Compound	Space group	Theory	Result
FeZn3	P63/mmc	DFT (r2SCAN)	Fe 3d contribution to N(EF) in states per eV per Fe atom 0.80; Zn 3d contribution to N(EF) in states per eV per Zn atom 0.008
SrLa5Se6	C2/m	r2SCAN+rVV10	Sr 4d contribution to N(EF) in states per eV per Sr atom 0.30; La 5d contribution to N(EF) in states per eV per La atom 0.84; La 4f contribution to N(EF) in states per eV per La atom 0.19; Se 4p contribution to N(EF) in states per eV per Se atom 0.058
La5Cu4As4O4Cl2	I4/mmm	DFT (r2SCAN)	La 5d contribution to N(EF) in states per eV per La atom 0.052; La 4f contribution to N(EF) in states per eV per La atom 0.037; Cu 3d contribution to N(EF) in states per eV per Cu atom 0.15; As 4s contribution to N(EF) in states per eV per As atom 0.011; As 4p contribution to N(EF) in states per eV per As atom 0.40; O 2p contribution to N(EF) in states per eV per O atom 0.011
Sr2GaSn3	Cm	DFT (r2SCAN)	Sr 4d contribution to N(EF) in states per eV per Sr atom 0.31; Ga 4s contribution to N(EF) in states per eV per Ga atom 0.028; Ga 4p contribution to N(EF) in states per eV per Ga atom 0.088; Sn 5s contribution to N(EF) in states per eV per Sn atom 0.048; Sn 5p contribution to N(EF) in states per eV per Sn atom 0.39